Q: What does rev-vdW-DF2 give for the reaction C2* → 2 C* on Mo/N-terminated β-Mo2N(001) (remark: the saddle has no imaginary mode on a rigid slab; a lower path, on which other bonds change too, may exist)?
A: The transition-state C–C bond length for the bond being broken is 1.93 Å, the transition-state net Bader charge of the adsorbate is -1.25 e and the zero-point vibrational energy correction to the forward reaction barrier is -0.06 eV.

Task: estimate the rev-vdW-DF2 result for the reaction (Cp)* → CHCHCHCHCH* on Si-terminated hexagonal MoSi2(10-11).
Answer: transition-state C–C bond length for the bond being broken 2.07 Å, ν‡ (magnitude of the imaginary frequency, fixed slab) 361 1/cm, transition-state net Bader charge of the adsorbate -1.90 e and zero-point vibrational energy correction to the forward reaction barrier -0.07 eV

Task: estimate the rev-vdW-DF2 result for isomerization of the cyclic adsorbate cyclo[CCCHCHCHCH]* to ring-opened CCHCHCHCHC* on Ir(111).
Answer: transition-state C–C bond length for the bond being broken 1.85 Å, ν‡ (magnitude of the imaginary frequency, fixed slab) 275 1/cm, transition-state net Bader charge of the adsorbate -0.43 e and zero-point vibrational energy correction to the forward reaction barrier -0.09 eV

Q: What does rev-vdW-DF2 give for CHC(ads) → CH(ads) + C(ads) on mixed-terminated (Al/Co) CoAl(110)?
A: The transition-state C–C bond length for the bond being broken is 2.00 Å, the ν‡ (magnitude of the imaginary frequency, fixed slab) is 282 1/cm, the transition-state net Bader charge of the adsorbate is -2.47 e and the zero-point vibrational energy correction to the forward reaction barrier is -0.05 eV.

Task: estimate the rev-vdW-DF2 result for the elementary step star-C4(ads) → CCC(ads) + C(ads) on Mo(321) (star-C4: three bare carbon atoms around a fourth).
Answer: transition-state C–C bond length for the bond being broken 1.87 Å, ν‡ (magnitude of the imaginary frequency, fixed slab) 413 1/cm, transition-state net Bader charge of the adsorbate -2.77 e and zero-point vibrational energy correction to the forward reaction barrier -0.08 eV

Task: estimate the rev-vdW-DF2 result for CCHCHC* → CHCHC* + C* on Si-terminated TiSi2(111) in the C54 structure (remark: the surface itself rearranges; a much lower path may exist).
Answer: transition-state C–C bond length for the bond being broken 1.94 Å, ν‡ (magnitude of the imaginary frequency, fixed slab) 263 1/cm, transition-state net Bader charge of the adsorbate -4.19 e and zero-point vibrational energy correction to the forward reaction barrier -0.10 eV

Q: What does rev-vdW-DF2 give for the reaction CHC* → CH* + C* on Al/Ir-terminated IrAl(110)?
A: The transition-state C–C bond length for the bond being broken is 2.19 Å, the ν‡ (magnitude of the imaginary frequency, fixed slab) is 174 1/cm, the transition-state net Bader charge of the adsorbate is -2.00 e and the zero-point vibrational energy correction to the forward reaction barrier is -0.07 eV.

Q: What does rev-vdW-DF2 give for the reaction CCN* → CN* + C* on Si-terminated CoSi2(111)?
A: The transition-state C–C bond length for the bond being broken is 2.41 Å, the ν‡ (magnitude of the imaginary frequency, fixed slab) is 253 1/cm, the transition-state net Bader charge of the adsorbate is -3.18 e and the zero-point vibrational energy correction to the forward reaction barrier is -0.06 eV.

Q: What does rev-vdW-DF2 give for splitting of CCHCHCC* into CHCC* + CHC* on the mixed aluminum/nickel-terminated NiAl(110) surface?
A: The transition-state C–C bond length for the bond being broken is 2.14 Å, the ν‡ (magnitude of the imaginary frequency, fixed slab) is 310 1/cm, the transition-state net Bader charge of the adsorbate is -2.80 e and the zero-point vibrational energy correction to the forward reaction barrier is -0.12 eV.

Task: estimate the rev-vdW-DF2 result for the reaction CCCC* → 2 C2* on Si-terminated NbSi2(10-12).
Answer: transition-state C–C bond length for the bond being broken 2.29 Å, ν‡ (magnitude of the imaginary frequency, fixed slab) 352 1/cm, transition-state net Bader charge of the adsorbate -4.30 e and zero-point vibrational energy correction to the forward reaction barrier -0.08 eV

Q: What does rev-vdW-DF2 give for the reaction of adsorbed cyclopentadienyl to give adsorbed CHCHCHCHCH on the (111) surface of nickel?
A: The transition-state C–C bond length for the bond being broken is 2.04 Å, the ν‡ (magnitude of the imaginary frequency, fixed slab) is 385 1/cm, the transition-state net Bader charge of the adsorbate is -0.56 e and the zero-point vibrational energy correction to the forward reaction barrier is -0.09 eV.

Task: estimate the rev-vdW-DF2 result for the reaction CH2CH* → CH2* + CH* on Si-terminated MnP-type RhSi(011) (axes b < a < c).
Answer: transition-state C–C bond length for the bond being broken 2.06 Å, ν‡ (magnitude of the imaginary frequency, fixed slab) 397 1/cm, transition-state net Bader charge of the adsorbate -1.51 e and zero-point vibrational energy correction to the forward reaction barrier -0.07 eV

Task: estimate the rev-vdW-DF2 result for the reaction CH2C(C)CCHCHC(C)CCHO* → CCHCHC(C)CCHO* + CH2CC* on Ru(0001).
Answer: transition-state C–C bond length for the bond being broken 1.93 Å, ν‡ (magnitude of the imaginary frequency, fixed slab) 330 1/cm, transition-state net Bader charge of the adsorbate -1.99 e and zero-point vibrational energy correction to the forward reaction barrier -0.09 eV

Q: What does rev-vdW-DF2 give for CCCHCH(O)O(a) → CHCC(a) + HCOO(a) on the tungsten (110) surface?
A: The transition-state C–C bond length for the bond being broken is 2.25 Å, the ν‡ (magnitude of the imaginary frequency, fixed slab) is 427 1/cm, the transition-state net Bader charge of the adsorbate is -2.39 e and the zero-point vibrational energy correction to the forward reaction barrier is -0.09 eV.

Task: estimate the rev-vdW-DF2 result for the surface reaction CHCHCHCHCCH_ads → CHCHCHCCH_ads + CH_ads at the Al-terminated (001) surface of θ-CuAl2 (remark: the surface itself rearranges).
Answer: transition-state C–C bond length for the bond being broken 2.17 Å, ν‡ (magnitude of the imaginary frequency, fixed slab) 426 1/cm, transition-state net Bader charge of the adsorbate -4.32 e and zero-point vibrational energy correction to the forward reaction barrier -0.08 eV

Task: estimate the rev-vdW-DF2 result for splitting of CH2CN* into CH2* + CN* on the mixed nickel/silicon-terminated NiSi(111) surface.
Answer: transition-state C–C bond length for the bond being broken 2.08 Å, ν‡ (magnitude of the imaginary frequency, fixed slab) 288 1/cm, transition-state net Bader charge of the adsorbate -2.56 e and zero-point vibrational energy correction to the forward reaction barrier -0.08 eV